Calculated properties

Task: estimate the HSE12 result for BaTeI (Immm).
Answer: calculated band gap 2.03 eV

Q: What does WC give for the (100) face of Ca2CdAsSb (Cmc2_1) (film 4.4 angstroms in thickness) (remark: doubtful: it includes the strain energy of another functional's geometry)?
A: The surface energy is 0.80 J/m2.

Task: estimate the LDA result for Sb substituting for Te (site 3 of 5) in a sheet of In2Ga4Te5Se (1 in 15) (remark: doubtful).
Answer: work function 5.18 eV

Q: What does r2SCAN give for a substitutional Mg impurity at the Ca site in Ca2Rh3Pt (R-3m) (1/8 substitution)?
A: The lattice constant a is 5.279 Å, the lattice constant c is 13.13 Å, the mean distance from the doped site to its 16 nearest neighbours is 3.110 Å and the change in volume per atom is -1.129 %.